TiCo2Pt (P4/mmm) was studied in PBEsol, where its shear modulus (VRH average) equals 129.4 GPa, its modulus of elasticity (Hill average) equals 306.3 GPa, its elastic tensor component C11 equals 301.7 GPa, its elastic tensor component C12 equals 124.3 GPa, its elastic tensor component C13 equals 94.70 GPa and its elastic tensor component C33 equals 236.3 GPa.
La₂SeSCl₂ (Pmn2₁, no. 31) was studied in SevenNet-l3i5 (machine-learned potential), where its shear modulus (VRH average) equals 21.78 GPa, its modulus of elasticity (Hill average) equals 58.01 GPa, its largest normal-mode wavenumber at the simulation cell's Brillouin-zone center equals 230.4 cm-1, its energy relative to the composition-weighted average of LaSeCl and LaSCl in their Pnma forms equals 4.993 meV per atom, its Poisson's ratio (Voigt–Reuss–Hill average) equals 0.331 and its polycrystalline longitudinal elastic wave velocity vl equals 4.107 km s⁻¹.